{"formula": "rhombohedral NiFeTi2Sb2", "sg": "No. 160", "case": "evaluated at temperature T = 300 K", "xc": "DFT-r2SCAN", "lattice thermal conductivity (a) [W/(m K)]": 17, "lattice thermal conductivity (b) [W/(m K)]": 17, "lattice thermal conductivity (c) [W/(m K)]": 17}
{"formula": "orthorhombic Y3ONTe2", "sg": "No. 62", "case": "evaluated at temperature T = 600 K", "xc": "DFT-r2SCAN", "lattice thermal conductivity (a) [W/(m K)]": 0.79, "lattice thermal conductivity (b) [W/(m K)]": 2.5, "lattice thermal conductivity (c) [W/(m K)]": 1.1}
{"formula": "SrAlO(BO3)", "sg": "Pccn", "case": "at 600 K", "xc": "DFT-r2SCAN", "lattice thermal conductivity (a) [W/(m K)]": 1.2, "lattice thermal conductivity (b) [W/(m K)]": 0.90, "lattice thermal conductivity (c) [W/(m K)]": 1.8}
{"formula": "hexagonal cerium phosphate", "case": "evaluated at temperature T = 300 K", "xc": "r2SCAN+U", "lattice thermal conductivity [W/(m K)]": 4.1, "isotopically pure lattice thermal conductivity [W/(m K)]": 4.1, "lattice thermal conductivity in 100 nm grains [W/(m K)]": 3.0, "lattice thermal diffusivity [mm²/s]": 2.3, "isochoric heat capacity [MJ/(m³ K)]": 1.78, "heat capacity weighted anharmonic linewidth percent of frequency": 1.8, "measured": "CePO4 (monazite, P21/c): thermal conductivity = 3.08 W/(m K) (298 K)"}
{"formula": "monoclinic terbium disulfide", "sg": "No. 14", "case": "evaluated at temperature T = 600 K", "xc": "DFT-r2SCAN", "lattice thermal conductivity (a) [W/(m K)]": 1.4, "lattice thermal conductivity (b) [W/(m K)]": 1.6, "lattice thermal conductivity (c) [W/(m K)]": 1.5}
{"formula": "Ba3MgGeN4", "sg": "Pnna", "case": "at 600 K", "xc": "DFT-r2SCAN", "lattice thermal conductivity [W/(m K)]": 1.3, "isotopically pure lattice thermal conductivity [W/(m K)]": 1.4, "lattice thermal conductivity in 100 nm grains [W/(m K)]": 1.2, "lattice thermal diffusivity [mm²/s]": 0.63, "isochoric heat capacity [MJ/(m³ K)]": 2.13, "heat capacity weighted anharmonic linewidth percent of frequency": 5.0}
{"formula": "tetragonal ordered CdSn0.5Si0.5As2", "sg": "No. 121", "case": "evaluated at temperature T = 600 K", "xc": "r2SCAN+rVV10", "lattice thermal conductivity (a) [W/(m K)]": 2.8, "lattice thermal conductivity (b) [W/(m K)]": 2.8, "lattice thermal conductivity (c) [W/(m K)]": 1.9}
{"formula": "alpha-beryllium sulfate", "case": "evaluated at temperature T = 600 K", "xc": "DFT-r2SCAN", "lattice thermal conductivity [W/(m K)]": 6.3, "isotopically pure lattice thermal conductivity [W/(m K)]": 6.3, "lattice thermal conductivity in 100 nm grains [W/(m K)]": 5.5, "lattice thermal diffusivity [mm²/s]": 2.2, "isochoric heat capacity [MJ/(m³ K)]": 2.91, "heat capacity weighted anharmonic linewidth percent of frequency": 2.8}
{"formula": "BaFe2O4", "sg": "Cmc21", "case": "at 300 K", "xc": "r2SCAN+U", "lattice thermal conductivity [W/(m K)]": 2.3, "isotopically pure lattice thermal conductivity [W/(m K)]": 2.3, "lattice thermal conductivity in 100 nm grains [W/(m K)]": 1.6, "lattice thermal diffusivity [mm²/s]": 1.1, "isochoric heat capacity [MJ/(m³ K)]": 2.11, "heat capacity weighted anharmonic linewidth percent of frequency": 2.6}
{"formula": "CaPdP2O7", "sg": "Imma", "case": "at 300 K", "xc": "DFT-r2SCAN", "lattice thermal conductivity (a) [W/(m K)]": 4.2, "lattice thermal conductivity (b) [W/(m K)]": 3.2, "lattice thermal conductivity (c) [W/(m K)]": 3.9}
{"formula": "orthorhombic AlScMnS4", "sg": "No. 74", "case": "evaluated at temperature T = 600 K", "xc": "DFT-r2SCAN", "lattice thermal conductivity (a) [W/(m K)]": 2.9, "lattice thermal conductivity (b) [W/(m K)]": 3.3, "lattice thermal conductivity (c) [W/(m K)]": 2.9}
{"formula": "rhombohedral Sn2Mn3CuS8", "sg": "No. 160", "case": "evaluated at temperature T = 300 K", "xc": "DFT-r2SCAN", "remark": "metallic, and in good metals electrons carry most of the heat; the lattice part leaves out scattering by electrons, so may be too high", "lattice thermal conductivity (a) [W/(m K)]": 3.2, "lattice thermal conductivity (b) [W/(m K)]": 3.2, "lattice thermal conductivity (c) [W/(m K)]": 3.6}